formula & space group & case & functional & remark & result \\
\hline
AgAuK2Te2 & C2/m & - & DFT-r2SCAN & - & energy at which optical absorption first reaches 10 per micrometre 2.062 eV; reflectivity at 589 nm 27.86 %; n(589 nm) 3.120; extinction coefficient k at 589 nm 0.571; n(193 nm) 1.208; extinction coefficient k at 193 nm 1.269 \\
Ti7MnB8 & Cm & - & DFT-PBEsol & - & ΔHf -0.86 eV atom⁻¹ \\
CMoSi2TiY2 & P1 & - & DFT-r2SCAN & - & magnetization M 0.06 μ_B/atom \\
CHfSiTa & R3m & - & DFT-PBEsol & - & mean atomic volume 14.4 Å³ per atom \\
Fe7N2Tl & P4/mmm & - & N12-SX & - & calculated bandgap energy 0.00 eV \\
Ag2BaSe3SnTe & P1 & -1% biaxial strain in the (001) plane & DFT-r2SCAN & - & mean atomic volume 29.7 Å³ per atom \\
CoRhZr2 & R-3m & - & DFT-r2SCAN & - & mean atomic volume 17.2 Å³ per atom \\
Nb3S8Ti & P-3m1 & -2% biaxial strain in the (0001) plane & GFN1-xTB (tight binding) & doubtful: the cell isn't fully relaxed & average DOS within approximately ±0.4 eV of the Fermi level 0.952 states/eV per atom; E(ε) − E(0) 6.495 meV/atom; ⟨σ∥⟩ (tension positive) -2.754 GPa \\